low-cristobalite SiO2(101) (single-silanol coverage: 4.9 nm⁻²), band of the O-H stretch of hydrogen-bonded OH bonded to Si (one mode per cell) at the reacting site after the step O-H* + Hf(MeCp)2Me(OMe) → O-Hf(MeCp)Me(OMe)* + MeCpH, 1.6 nm² cell; rev-vdW-DF2 (remark: such values missed their lab check in r2SCAN+rVV10; the product may have lower forms); harmonic wavenumber 3128 cm-1
β-Si3N4(0001) functionalized with NH2 at 6.0/nm² and NH at 6.0/nm², band of the wag of CH2 bonded to two C (one mode per cell) at the reacting site after the step N-H* + Si(nPr)(OMe)3 → N-Si(nPr)(OMe)2* + MeOH, 1.5 nm² cell; r2SCAN+rVV10 (remark: such values missed their lab check in r2SCAN+rVV10; the product may have lower forms); harmonic wavenumber 1354 cm-1
alpha-germanium, nearest-neighbor P_{Ge}–B_{Ge} pair, at the measured lattice, charge 0, C3v symmetry, local vibrational mode: the highest of 4, 2-fold degenerate; r2SCAN; harmonic wavenumber 522 cm-1; harmonic wavenumber (64-site cell, one k-point) 531 cm-1; harmonic wavenumber (¹⁰B in place of ¹¹B at the defect's B) 545 cm-1
clean Mo(110) surface, band of the antisymmetric N-C stretch of CH bonded to two C and N (mixed with the rock of CH3 bonded to C; C-C stretch of CH3 bonded to C; one mode per cell) at the reacting site after the step SiH3(NiPr2) → SiH3* + NiPr2*, 1.1 nm² cell; PBEsol (remark: such values missed their lab check in r2SCAN+rVV10; the product may have lower forms); harmonic wavenumber 931 cm-1
Si(001)-(2×1) slab with the remaining surface sites passivated by hydrogen, band of the Si-Ge stretch of GeH3 bonded to Si (mixed with the motion of the slab's own bonds; one mode per cell) at the reacting site after the step Ge2H6(g) → GeH3* + GeH3* (at the two atoms of one dimer (bare Si and bare Ge)), 2.4 nm² cell; rev-vdW-DF2 (remark: the product may have lower forms; less sure, as it couples to atoms that were held); harmonic wavenumber 400 cm-1
ordered Hf0.5Zr0.5O2 [Pc, no. 7], nearest-neighbor O_{i}–O_{i} pair, polar orthorhombic phase, Hf and Zr in alternate (001) planes, charge 0, at a 3-fold site of O, C1 symmetry, local vibrational mode: the 2nd highest of 2, mainly a stretch of O-O; RPBE at r2SCAN's lattice (remark: its lab check passed, but had no case like this; the structure may be metastable in r2SCAN); harmonic wavenumber 885 cm-1
hydroxyl-terminated α-Al2O3(0001) (15.3 μ-OH/nm²), band of the Ru-C stretch of C bonded to O and Ru (one mode per cell) at the reacting site after the step Ru(dmbd)(CO)3 → Ru(dmbd)(CO)2* + CO (dmbd = 2,3-dimethylbutadiene), 1.4 nm² cell; PBEsol (remark: such values missed their lab check in r2SCAN+rVV10; the product may have lower forms; less sure, as it couples to atoms that were held); harmonic wavenumber 504 cm-1
bare hexagonal La2O3(0001), gain peak (mostly the rock of CH3 bonded to N; the higher in wavenumber of 2 such) in the infrared difference spectrum (after less before, reacting groups only, field normal to the surface, 20 cm-1 line width) of the step SiMe3(NMe2) → SiMe3* + NMe2*, 1.2 nm² cell; r2SCAN+rVV10 (remark: such values missed their lab check in r2SCAN+rVV10; the product may have lower forms); harmonic wavenumber 1191 cm-1
GaN(10-10), with one OH on each top Ga and one H on each top N, band of the torsion of OH bonded to Ga (5 modes per cell), 1.0 nm² cell; rev-vdW-DF2; harmonic wavenumber (intensity-weighted mean) 496 cm-1
c-indium oxide, nearest-neighbor Ti_{In}–Si_{In} pair, charge +2, C1 symmetry, local vibrational mode: the highest of 5 found about its light atoms, mainly a stretch of O-Si; r2SCAN (remark: its lab check passed, but had no case like this); harmonic wavenumber 788 cm-1; harmonic wavenumber (³⁰Si in place of ²⁸Si at the defect's Si) 781 cm-1; harmonic wavenumber (¹⁸O in place of ¹⁶O at an O 1.68 Å from the defect's Si) 763 cm-1
2H-molybdenum disulfide [P63/mmc, no. 194], nearest-neighbor Ti_{Mo}–N_{S} pair, 2H polytype, at the measured lattice, charge -1, Cs symmetry, local vibrational mode: the 2nd highest of 5, mainly a stretch of Ti-N; RPBE; harmonic wavenumber 559 cm-1
ZnTe [F-43m], P on Te's site, charge -1, Td symmetry, local vibrational mode: the highest of 2, 3-fold degenerate; PBEsol at r2SCAN's lattice; harmonic wavenumber (64-site cell, one k-point) 331 cm-1
hydroxylated monoclinic ZrO2(-111) slab carrying 4.5 bridging OH groups per square nanometer, band of the Hf-O stretch of O bonded to Hf and Zr (one mode per cell) at the reacting site before the step O-HfCl3* + H2O → O-HfCl2(OH)* + HCl (earlier: HfCl4 binds at O-H and loses Cl as HCl), 1.3 nm² cell; r2SCAN+rVV10 (remark: such values missed their lab check in r2SCAN+rVV10); harmonic wavenumber 737 cm-1; harmonic wavenumber with D in place of H 740 cm-1
sinoite (disilicon dinitride oxide), nearest-neighbor O_{N}–B_{Si} pair, charge 0, C1 symmetry, local vibrational mode: the 2nd highest of 2, in a phonon gap; HSE06 at r2SCAN's lattice (remark: its lab check passed, but had no case like this; may lie within the host's longitudinal optical band); harmonic wavenumber 814 cm-1
CuAu-type In0.5Ga0.5As, nearest-neighbor H_{i}–V_{Ga} pair, In and Ga in alternate (001) planes (the real alloy is mostly random), charge -2, Cs symmetry, local vibrational mode: the 2nd highest of 3, a bend or wag of H across its bond to As; HSE06 at r2SCAN's lattice; harmonic wavenumber (64-site cell, one k-point) 583 cm-1
diamond C(111):H surface (one H per top-layer C), band of the rock of CH3 bonded to N (the highest in wavenumber of 4 such; 3 modes per cell) at the reacting site after the step C-H* + Hf(NMe2)4 → C-Hf(NMe2)3* + HNMe2, 0.9 nm² cell; PBEsol (remark: the product may have lower forms); harmonic wavenumber (intensity-weighted mean) 1227 cm-1
ZB gallium arsenide, nearest-neighbor N_{As}–Ga_{As} pair, charge -1, Cs symmetry, local vibrational mode: the 2nd highest of 3; r2SCAN (remark: a nearby empty level may soften the modes too much; the cell may be too small); harmonic wavenumber 448 cm-1; harmonic wavenumber (64-site cell, one k-point) 447 cm-1; harmonic wavenumber (¹⁵N in place of ¹⁴N at the defect's N) 434 cm-1
amorphous InGaZnO4 with 6.9 OH/nm², band of the Si-O stretch of OH bonded to Ga and Si (one mode per cell) at the reacting site after the step O-SiH2(NHtBu)* + H2O → O-SiH2(OH)* + tBuNH2 (earlier: SiH2(NHtBu)2 binds at O-H and loses NHtBu as tBuNH2), 1.2 nm² cell; PBEsol (remark: such values missed their lab check in r2SCAN+rVV10; one small patch, and a learned potential made the glass; the product may have lower forms); harmonic wavenumber 795 cm-1
clean Ir(111) surface, band of the bend of SiH bonded to Cl and two Ir (the higher in wavenumber of 2 such; one mode per cell) at the reacting site before the step SiH2Cl* → SiH2* + Cl* (earlier: SiH2Cl2 dissociates at its bond to Cl), 1.0 nm² cell; r2SCAN+rVV10 (remark: such values missed their lab check in r2SCAN+rVV10; one H had left the Si atom beforehand, which the equation doesn't show); harmonic wavenumber 761 cm-1; harmonic wavenumber with D in place of H 554 cm-1
2H-tungsten diselenide, nearest-neighbor V_{W}–O_{Se} pair, 2H polytype, at the measured lattice, charge -3, Cs symmetry, local vibrational mode: the 4th highest of 4, mostly of atoms other than the defect's O, in a phonon gap; r2SCAN (remark: its lab check passed, but had no case like this); harmonic wavenumber 155 cm-1
clean Rh(111) surface, band of the rock of NH2 bonded to two Rh (2 modes per cell) at the reacting site after the step N2H4 → NH2* + NH2* (N2H4 dissociates at its N-N bond), 1.0 nm² cell; PBEsol (remark: such values missed their lab check in r2SCAN+rVV10; the product may have lower forms); harmonic wavenumber (intensity-weighted mean) 618 cm-1
cubic indium phosphide [F-43m, no. 216], nearest-neighbor N_{P}–Mg_{In} pair, charge -1, C3v symmetry, local vibrational mode: the 3rd highest of 4, in a phonon gap; HSE06 at r2SCAN's lattice (remark: its lab check passed, but had no case like this); harmonic wavenumber (64-site cell, one k-point) 227 cm-1
zircon-type hafnium silicate, nearest-neighbor N_{O}–La_{Hf} pair, charge 0, Cs symmetry, local vibrational mode: the only one, mainly a stretch of Si-N, in a phonon gap; PBEsol at r2SCAN's lattice (remark: its lab check passed, but had no case like this); harmonic wavenumber 847 cm-1
AlN(10-10), with one OH on each top Al and one H on each top N, band of the Al-O stretch of OH bonded to Al and Hf (one mode per cell) at the reacting site after the step O-H* + HfCl4 → O-HfCl3* + HCl, 0.9 nm² cell; PBEsol (remark: the product may have lower forms); harmonic wavenumber 698 cm-1